DFT results

Ag2CuAl (#12) / r2SCAN+D3(BJ)-ATM / theoretical E_gap 0.00 eV
PdSeICl (#2), atomically thin sheet, 1 monolayer / r2SCAN+rVV10 / cleaving energy 0.27 J/m²
(11-20)-oriented B4P2AsSb surface (#160), film 5.1 angstroms in thickness / r2SCAN meta-GGA / average nearest-neighbor distance ⟨d_NN⟩ 1.990 Å / vertical distance between the film's topmost and bottommost nuclei 4.272 Å / closest atom–atom distance 1.885 Å
Cu4Al3 (#160) / GGA-PBEsol / average volume per atom 13.1 Å^3/atom